DFT results

Crystal & Symmetry & System & Functional & Remark & Result \\
\hline
decomposition of surface-bound CF$_3$CO to surface-bound CCF$_3$ and oxygen adatom on Rh(100) & - & - & rev-vdW-DF2 & this method missed its lab check & activation barrier from the adsorbed reactant 1.03 eV \\
4H-SiC & - & silicon-site boron neighboring carbon-site sulfur, 4H polytype, charge 0, spin 1/2, on the hexagonal site of C and the hexagonal site of Si, about Cs symmetry, nucleus: Si with 4 C at 1.88 to 1.89 Å, 3.1 Å from the atom with the most spin, mean of 2 alike & hybrid DFT (HSE06) & the cell is far too small for this state; sensitive to the k-mesh & net spin on the atom (in its Voronoi cell) 0.017 electrons; net s spin on the atom (in its PAW sphere) 0.003 electrons; net p spin on the atom (in its PAW sphere) 0.004 electrons; net d spin on the atom (in its PAW sphere) 0.002 electrons \\
YAG (Y$_3$Al$_5$O$_{12}$) & No. 230 & gold interstitial, best-case growth conditions for incorporation, μ_Au = 0 eV with the elemental standard state as zero & r2SCAN with HSE06 band edges & a lower state may be missing; not checked against measurements & formation energy with Fermi level at valence band top (charge +2) 1.73 eV; formation energy with Fermi level at valence band top (charge +1) 3.32 eV; formation energy with Fermi level at valence band top (charge 0) 8.62 eV; formation energy with Fermi level at valence band top (charge -1) 12.25 eV; formation energy with Fermi level in mid gap 6.44 eV \\
amorphous In-Ga-Zn oxide (In:Ga:Zn = 4:1:1) & - & In atom (bonded to 6 O; 3.79 Å from the defect) at interstitial H (charge -1; as H on metal; nearest metals Zn at 1.6 Å, In at 1.9 Å, Ga at 2.8 Å, In at 2.9 Å and Ga at 3.0 Å) & LAK on r2SCAN geometries & such values missed their lab check, which had only other elements; a learned potential made the glass; usually not the lowest form at this charge; includes a lasting rearrangement of the glass & quadrupole coupling C_Q of ¹¹⁵In -222 MHz \\